First-principles data

Q: What does r²SCAN give for Ti$_4$Be$_5$Si$_3$ (Pm) (spin-orbit: if heavy)?
A: The resistivity at 300 K of a square wire 8 nm wide in r2SCAN, with any correction for spin-orbit coupling is 23.7 μΩ cm.

Q: What does r²SCAN give for Ti3Nb2N4 (P-3m1) (spin-orbit: if heavy)?
A: The resistivity at 300 K of a square wire 8 nm wide in r2SCAN, with any correction for spin-orbit coupling is 41.9 μΩ cm.

Task: estimate the r²SCAN result for YNbB$_4$ (Pmmm).
Answer: resistivity at 300 K of a square wire 8 nm wide in r2SCAN, with any correction for spin-orbit coupling 36.5 μΩ cm, Drude lifetime of the electrons at 300 K 23.7 fs, phonon-limited resistivity at 77 K by Ziman's formula in r2SCAN, with any correction for spin-orbit coupling 1.46 μΩ cm, plasma energy in r2SCAN 3.75 eV, rise of the phonon-limited resistivity with temperature at 300 K in r2SCAN, with any correction for spin-orbit coupling 0.439 % per K and ratio of the highest to the lowest resistivity by direction in r2SCAN, with any correction for spin-orbit coupling 1.17

Task: estimate the r²SCAN result for Li$_2$NiSi (F$\bar{4}$3m) (spin-orbit: if heavy).
Answer: resistivity at 300 K of a square wire 8 nm wide in r2SCAN, with any correction for spin-orbit coupling 17.1 μΩ cm

Q: What does r²SCAN give for Sc$_5$Si$_2$S$_3$ (Cmmm)?
A: The resistivity at 300 K of a square wire 8 nm wide in r2SCAN, with any correction for spin-orbit coupling is 37.6 μΩ cm, the Drude lifetime of the electrons at 300 K in r2SCAN, with any correction for spin-orbit coupling is 12.7 fs, the phonon-limited resistivity at 77 K by Ziman's formula in r2SCAN, with any correction for spin-orbit coupling is 3.88 μΩ cm, the plasma energy in r2SCAN is 3.42 eV, the rise of the phonon-limited resistivity with temperature at 300 K in r2SCAN, with any correction for spin-orbit coupling is 0.381 % per K and the ratio of the highest to the lowest resistivity by direction in r2SCAN, with any correction for spin-orbit coupling is 2.26.

Q: What does r²SCAN give for Sc$_3$Zr$_2$N$_5$ (I4/mmm) (spin-orbit: if heavy)?
A: The resistivity at 300 K of a square wire 8 nm wide in r2SCAN, with any correction for spin-orbit coupling is 25.0 μΩ cm.

Q: What does r²SCAN give for V$_3$CrCoB$_4$ (Cm) (spin-orbit: if heavy)?
A: The resistivity at 300 K of a square wire 8 nm wide in r2SCAN, with any correction for spin-orbit coupling is 39.9 μΩ cm.

Task: estimate the r²SCAN result for SrMg$_3$Zn$_2$ (P6/mmm).
Answer: resistivity at 300 K of a square wire 8 nm wide in r2SCAN, with any correction for spin-orbit coupling 22.7 μΩ cm, Drude lifetime of the electrons at 300 K in r2SCAN, with any correction for spin-orbit coupling 11.5 fs, phonon-limited resistivity at 77 K by Ziman's formula 3.53 μΩ cm, plasma energy in r2SCAN, with any correction for spin-orbit coupling 4.64 eV, rise of the phonon-limited resistivity with temperature at 300 K in r2SCAN, with any correction for spin-orbit coupling 0.355 % per K and ratio of the highest to the lowest resistivity by direction in r2SCAN, with any correction for spin-orbit coupling 1.61

Task: estimate the r²SCAN result for NbSiB (Pmmm).
Answer: resistivity at 300 K of a square wire 8 nm wide in r2SCAN, with any correction for spin-orbit coupling 26.5 μΩ cm, Drude lifetime of the electrons at 300 K in r2SCAN, with any correction for spin-orbit coupling 22.4 fs, phonon-limited resistivity at 77 K by Ziman's formula in r2SCAN, with any correction for spin-orbit coupling 1.17 μΩ cm, plasma energy in r2SCAN, with any correction for spin-orbit coupling 3.56 eV, rise of the phonon-limited resistivity with temperature at 300 K in r2SCAN, with any correction for spin-orbit coupling 0.448 % per K and ratio of the highest to the lowest resistivity by direction 2.51

Q: What does r²SCAN give for Zr$_2$CCl$_2$ (P$\bar{3}$m1) (spin-orbit: if heavy)?
A: The resistivity at 300 K of a square wire 8 nm wide in r2SCAN, with any correction for spin-orbit coupling is 57.7 μΩ cm.

Q: What does r²SCAN give for MgAg$_3$ (P6$_3$/mmc) (spin-orbit: if heavy)?
A: The resistivity at 300 K of a square wire 8 nm wide in r2SCAN, with any correction for spin-orbit coupling is 13.9 μΩ cm.

Task: estimate the r²SCAN result for LaNi5Ge2 (Immm).
Answer: resistivity at 300 K of a square wire 8 nm wide in r2SCAN, with any correction for spin-orbit coupling 53.0 μΩ cm, Drude lifetime of the electrons at 300 K in r2SCAN, with any correction for spin-orbit coupling 13.5 fs, phonon-limited resistivity at 77 K by Ziman's formula in r2SCAN, with any correction for spin-orbit coupling 7.70 μΩ cm, plasma energy in r2SCAN, with any correction for spin-orbit coupling 2.95 eV, rise of the phonon-limited resistivity with temperature at 300 K in r2SCAN, with any correction for spin-orbit coupling 0.353 % per K and ratio of the highest to the lowest resistivity by direction in r2SCAN, with any correction for spin-orbit coupling 1.57